r2SCAN predicts that Pd$_{i}$ migration in IrO$_{2}$ in P4$_{2}$/mnm (remark: not checked against measurements) has an E$_{m}$ along [001] of 0.18 eV, a migration barrier in all three dimensions of 2.00 eV and a dissolution energy of Pd at the rate-limiting saddle point (reference: bulk palladium) of 5.43 eV.
RPBE on r²SCAN geometries gives vacancy-assisted Sb migration in OsAl in Pm-3m (substitutional on the Al site, paired with V_Al) (remark: the same calculation in r2SCAN missed its lab check; an upper bound) an activation energy of diffusion at a fixed vacancy concentration of 3.29 eV.
r2SCAN gives the Cd–F complex (Cd$_{Ga}$–F$_{N}$) in wurtzite GaN in P6$_{3}$mc (defect charge of -1) a Q_Ga (Bader, single atom at r = 2.2 Å from the defect centre) of 1.49 e, a Q_Ga (Bader, single atom at r = 2.4 Å from the defect centre) of 0.88 e, a Q_Ga (Bader, single atom at r = 2.5 Å from the defect centre) of 1.67 e, a Q_N (Bader, single atom at r = 2.6 Å from the defect centre) of -1.58 e, a Q_N (Bader, single atom at r = 2.9 Å from the defect centre) of -1.61 e and an avg. Bader charge (2 N sites, 3.0 Å from defect center) of -1.58 e.
RPBE on rescaled r²SCAN geometries predicts that a free-standing 1.13 nm thick (10-11) film of TaSi2 in P6222 (29 atomic layers, both faces Si-terminated and cut 0.67 Å above the next Si layer) (remark: not checked against measurements) has a formation energy per atom relative to the bulk compound at 0 K (chemical potential of excess atoms taken from silicon in the diamond structure) of 0.294 eV atom⁻¹ and an excess energy per unit nominal surface area at 0 K with diamond-structure silicon as the reference for surplus atoms of 1.80 J/m^2.